Simulation summary

Crystal	Space group	System	Theory	Remark	Result
trigonal Dy₃CdO₂B₂H₈Br₄F	P3, #143	(0001) surface plane, against: GaAs	band alignment (HSE06, as a correction to r2SCAN+rVV10)	4f levels left out	HSE06 conduction band offset relative to GaAs for the most stable surface 0.58 eV; hybrid-functional (HSE06) hole barrier ΔE_v from GaAs for the most stable surface 2.65 eV; minimum band offset relative to GaAs (HSE06) 0.58 eV
rhombohedral MoCa₃O₆	R-3, #148	(11-20) surface plane	band alignment (HSE06, as a correction to r2SCAN+rVV10)	from the mean of two faces 0.7 eV apart; about 0.6 eV more on a face of like energy	HSE06 conduction band offset relative to GaAs for the most stable surface 1.69 eV
Na4MoO4Te	P-42m	(101) surface, against: GaAs	band alignment (HSE06, as a correction to r2SCAN+rVV10)	-	HSE06 conduction band offset relative to GaAs for the most stable surface 2.10 eV; hybrid-functional (HSE06) hole barrier ΔE_v from GaAs for the most stable surface -0.56 eV; minimum band offset relative to GaAs (HSE06) -0.56 eV